Calculated properties

At the r2SCAN+rVV10 with HSE06 band edges level, the Na(110)–YF3(010) (β-YF3 structure) interface shows an electron barrier of 2.16 eV. At the r2SCAN+rVV10 with HSE06 band edges level, I41/amd Mo2N(100) on Pnma MgB4(100) (remark: this method failed a lab check: a barrier's change between two metals on one substrate) shows an electron barrier of 0.97 eV and a hole barrier of -0.30 eV. At the r2SCAN with HSE06 band edges level, Pd3P on Ge(110) (remark: this method failed its lab check) shows an electron barrier of 0.62 eV and a hole barrier of 0.04 eV. At the r2SCAN+rVV10 with HSE06 band edges level, the TaAs2(100)/LaLuO3(111) interface (remark: this method failed a lab check: a barrier's change between two metals on one substrate) shows an electron barrier of 3.20 eV and a hole barrier of 3.35 eV. According to r2SCAN with hybrid band edges, an a-Ta0.8Ca0.2O1.6N0.4/GaN stack (remark: a learned potential made the glass; this method failed a lab check: barrier for electrons) has an electron barrier of 0.916 eV. At the r2SCAN+rVV10 with HSE06 band edges level, the bcc W(110)/rhombohedral MoS2(0001) interface (remark: this method failed a lab check: a barrier's change between two metals on one substrate) shows an electron barrier of 0.67 eV and a hole barrier of 0.74 eV. At the r2SCAN with HSE06 band edges level, a Ru2Si/Si(111) Schottky contact, with Ag segregated at the interface (remark: this method failed its lab check) shows an electron barrier of 0.62 eV and a hole barrier of 0.50 eV. At the r2SCAN with HSE06 band edges level, a NiGa/AlAs(001) Schottky contact (remark: this method failed a lab check: a barrier's change between two contacts on one III–V crystal; this method failed a lab check: a barrier's change between two nitrides or other such compounds on Si or Ge) shows an electron barrier of 0.94 eV and a hole barrier of 1.05 eV. According to r2SCAN+rVV10 with HSE06 band edges, the MnIr(110)/YCuO2(10-10) interface (remark: this method failed a lab check: a barrier's change between two metals on one substrate) has an electron barrier of 2.02 eV and a hole barrier of 1.90 eV. At the r2SCAN+rVV10 with HSE06 band edges level, the Ta2N(10-10)/KYS2(10-14) interface (remark: this method failed a lab check: a barrier's change between two metals on one substrate) shows an electron barrier of 0.57 eV and a hole barrier of 2.68 eV. According to r2SCAN with HSE06 band edges, a Ta3B4/Ge(110) Schottky contact (remark: this method failed its lab check) has an electron barrier of 0.47 eV and a hole barrier of 0.18 eV. According to r2SCAN with HSE06 band edges, HfGe2 on AlGaN2(0001) (remark: this method failed its lab check) has an electron barrier of 0.68 eV and a hole barrier of 3.50 eV. At the r2SCAN with HSE06 band edges level, a ZrGa2/GaN(000-1) Schottky contact (remark: this method failed its lab check) shows an electron barrier of 0.27 eV and a hole barrier of 2.89 eV. At the r2SCAN with HSE06 band edges level, a NiGa/SiGe(100) Schottky contact (remark: this method failed its lab check) shows an electron barrier of 0.70 eV and a hole barrier of 0.34 eV. According to r2SCAN with HSE06 band edges, a VB/CdZnTe2(001) Schottky contact (remark: this method failed its lab check) has an electron barrier of 0.53 eV and a hole barrier of 0.95 eV. At the r2SCAN+rVV10 with HSE06 band edges level, Pm-3m TbMg(110) on R-3c Ga2O3(01-12) (remark: this method failed a lab check: a barrier's change between two metals on one substrate; 4f levels left out) shows an electron barrier of 0.22 eV and a hole barrier of 4.41 eV. At the r2SCAN+rVV10 with HSE06 band edges level, the Re(0001)–Si-ended La2SiO5(010) (X1 oxyorthosilicate structure) interface shows an electron barrier of 2.24 eV. At the r2SCAN+rVV10 with HSE06 band edges level, the PtSi(100)/SrO(100) interface (remark: this method failed a lab check: a barrier's change between two metals on one substrate) shows an electron barrier of 0.92 eV and a hole barrier of 3.85 eV. According to r2SCAN+rVV10 with HSE06 band edges, the Sr(0001)/SiO2(110) [I-42d] interface (remark: this method failed a lab check: a barrier's change between two metals on one substrate) has an electron barrier of 1.39 eV and a hole barrier of 6.44 eV. According to r2SCAN+rVV10 with HSE06 band edges, the Ag(111)–PbWO4(101) (scheelite structure) interface has an electron barrier of 1.85 eV. According to r2SCAN+rVV10 with HSE06 band edges, monolayer WSSe (Se side down) on Ag(111) (remark: this method failed a lab check: a barrier's change between two contacts, against spectra) has an electron barrier of 0.72 eV and a hole barrier of 1.21 eV. At the r2SCAN+rVV10 with HSE06 band edges level, I4/mcm TiSb2(112) on Pnma GdGaO3(110) (remark: this method failed a lab check: a barrier's change between two metals on one substrate; 4f levels left out) shows an electron barrier of 1.83 eV and a hole barrier of 3.99 eV. At the r2SCAN with HSE06 band edges level, a La4Rh3/Si(111) Schottky contact (remark: this method failed its lab check) shows an electron barrier of 0.28 eV and a hole barrier of 0.84 eV. According to r2SCAN+rVV10 with HSE06 band edges, Fm-3m Cu(111) on Fm-3m Tl2PtCl6(111) (remark: this method failed a lab check: a barrier's change between two metals on one substrate) has an electron barrier of 0.68 eV and a hole barrier of 1.88 eV.